Calculated properties

Crystal & Symmetry & Method & Result \\
\hline
CaPbTl$_2$Se$_2$I$_2$ & R3m & r2SCAN+rVV10 & cell volume per atom 34.3 Å^3/atom \\
AgAlGeSe$_4$ & I$\bar{4}$ & PBEsol & Debye temperature (elastic) 223.8 K \\
Ga$_3$BNAs$_3$ & Cm & PET-MAD-S 1.6 (machine-learned potential) & incompressibility 84 GPa \\
TiIr$_4$Ge$_3$ & I4/mmm & HISS & cell volume per atom 14.2 Å^3/atom \\